Compound & Case & Theory & Remark & Result \\
\hline
gaseous Ga(allyl)Me2⁺ & doublet, cation of: (allyl)dimethylgallium & ωB97X-D3(BJ) & - & E$_{ZPE}$ 3.848 eV \\
gaseous GaHI⁻ & singlet, anion of: hydridoiodogallium & ωB97X-D3(BJ) & - & E$_{ZPE}$ 0.132 eV \\
gaseous (CF3)2CHOH⁻ & doublet, rearranged, anion of: hexafluoroisopropanol & ωB97X-D3(BJ) & - & E$_{ZPE}$ 1.517 eV \\
gaseous YCl2I⁺ & doublet, cation of: dichloroiodoyttrium & ωB97X-D3(BJ) & - & E$_{ZPE}$ 0.075 eV \\
gaseous MoO2I & name: iododioxomolybdenum & ωB97X-D3(BJ) & - & E$_{ZPE}$ 0.184 eV \\
gaseous CCl & name: chloromethylidyne radical & ωB97X-D3(BJ) & - & E$_{ZPE}$ 0.056 eV; harmonic wave number ν̃_harm 900 cm^-1 \\
gaseous Al(vinyl) & name: vinylaluminium & ωB97X-D3(BJ) & - & E$_{ZPE}$ 1.113 eV; lowest vibrational frequency in the harmonic approximation 181 cm^-1; highest harmonic frequency ω$_{max}$ 3169 cm^-1 \\
gaseous MnCl2⁺ & quintet, cation of: manganese dichloride & ωB97X-D3(BJ) & - & E$_{ZPE}$ 0.062 eV \\
gaseous Nb(OH)4⁻ & singlet, anion of: tetrahydroxoniobium & ωB97X-D3(BJ) & - & E$_{ZPE}$ 1.386 eV \\
gaseous CuCp(PH3) & name: (cyclopentadienyl)(phosphine)copper & ωB97X-D3(BJ) & - & E$_{ZPE}$ 3.032 eV \\
gaseous ZrCpH3⁺ & doublet, rearranged, cation of: (cyclopentadienyl)trihydridozirconium & ωB97X-D3(BJ) & - & E$_{ZPE}$ 2.907 eV \\
gaseous SiF3(NHtBu)⁺ & doublet, cation of: (tert-butylamino)trifluorosilane & ωB97X-D3(BJ) & - & E$_{ZPE}$ 4.036 eV \\
gaseous SeOF3⁺ & singlet, cation of: trifluorooxoselenium & ωB97X-D3(BJ) & - & E$_{ZPE}$ 0.323 eV; lowest vibrational frequency in the harmonic approximation 262 cm^-1; highest harmonic frequency ω$_{max}$ 1148 cm^-1 \\
gaseous AlMe2(CH2Ph)⁺ & doublet, cation of: (benzyl)dimethylaluminium & ωB97X-D3(BJ) & - & E$_{ZPE}$ 5.171 eV \\
gaseous Zr(OtBu)3 & name: tris(tert-butoxo)zirconium & ωB97X-D3(BJ) & - & E$_{ZPE}$ 10.283 eV \\
gaseous AsCl2(NHMe) & name: dichloro(methylamino)arsine & ωB97X-D3(BJ) & - & E$_{ZPE}$ 1.574 eV \\
gaseous Bi(OH)⁺ & doublet, cation of: hydroxobismuth & ωB97X-D3(BJ) & - & E$_{ZPE}$ 0.325 eV \\
gaseous Mo(O)H2 & name: dihydridooxomolybdenum & ωB97X-D3(BJ) & - & E$_{ZPE}$ 0.390 eV \\
gaseous Nb(OEt)5⁻ & doublet, anion of: pentaethoxoniobium & ωB97X-D3(BJ) & - & E$_{ZPE}$ 9.550 eV \\
gaseous GeCl2Br2⁻ & doublet, anion of: dibromodichlorogermane & ωB97X-D3(BJ) & - & E$_{ZPE}$ 0.099 eV; lowest vibrational frequency in the harmonic approximation 49 cm^-1; highest harmonic frequency ω$_{max}$ 367 cm^-1 \\
gaseous PbS2 & name: lead disulfide & ωB97X-D3(BJ) & - & E$_{ZPE}$ 0.071 eV \\
gaseous Ge(OEt)2⁻ & doublet, anion of: diethoxogermanium & ωB97X-D3(BJ) & - & E$_{ZPE}$ 3.786 eV \\
gaseous XeF⁺ & singlet, cation of: xenon monofluoride & ωB97X-D3(BJ) & - & E$_{ZPE}$ 0.043 eV; harmonic wave number ν̃_harm 699 cm^-1 \\
gaseous RuMeCl2⁻ & triplet, anion of: dichloro(methyl)ruthenium & ωB97X-D3(BJ) & - & E$_{ZPE}$ 1.010 eV; lowest vibrational frequency in the harmonic approximation 81 cm^-1; highest harmonic frequency ω$_{max}$ 3113 cm^-1 \\
gaseous Al(acac)2⁻ & singlet, anion of: bis(acetylacetonato)aluminium & ωB97X-D3(BJ) & a ground state's spin is unsure & E$_{ZPE}$ 6.093 eV \\
gaseous NbFCl3⁻ & triplet, anion of: trichlorofluoroniobium & ωB97X-D3(BJ) & - & E$_{ZPE}$ 0.128 eV; lowest vibrational frequency in the harmonic approximation 54 cm^-1; highest harmonic frequency ω$_{max}$ 580 cm^-1 \\
gaseous Ru(allyl)(CO)3 & name: (allyl)tricarbonylruthenium & ωB97X-D3(BJ) & - & E$_{ZPE}$ 2.628 eV \\
gaseous GaMe(dmae)⁻ & singlet, anion of: (2-dimethylaminoethoxo)(methyl)gallium & ωB97X-D3(BJ) & - & E$_{ZPE}$ 4.850 eV \\
gaseous Al(allyl)2⁻ & singlet, anion of: bis(allyl)aluminium & ωB97X-D3(BJ) & - & E$_{ZPE}$ 3.772 eV \\
gaseous GaBr3(PMe3)⁻ & doublet, anion of: tribromo(trimethylphosphine)gallium & ωB97X-D3(BJ) & - & E$_{ZPE}$ 3.196 eV \\
gaseous B(OH)2 & name: dihydroxoboron & ωB97X-D3(BJ) & - & E$_{ZPE}$ 0.860 eV; lowest vibrational frequency in the harmonic approximation 435 cm^-1; highest harmonic frequency ω$_{max}$ 3924 cm^-1 \\
gaseous ReO3(OMe) & name: methoxotrioxorhenium & ωB97X-D3(BJ) & - & E$_{ZPE}$ 1.428 eV \\